formula; space group; theory; Mn-projected spin moment magnitude from a calculation with spin-orbit coupling [μB]
MnTl2SnPo4; I-42m; r2SCAN+rVV10; 4.42